Calculations on MgBi4O8 (#2) with r²SCAN yield a calculated smallest direct gap of 1.234 eV. Calculations on K2TiCl2I4 (C2/m) (on the lattice of K2HfCl2I4) with r2SCAN+D3(BJ)-ATM (remark: doubtful) yield a mean electronic relative permittivity of 4.326 and a long-wavelength refractive index (mean over directions) of 2.080.